LAK predicts that hafnium titanium vanadium nitride (Hf₂Ti₂VN₅) (I4/mmm) (+2% (001) biaxial strain) has a density of electronic states g(E) within roughly 0.2 eV on either side of the Fermi level of 0.487 states/eV per atom.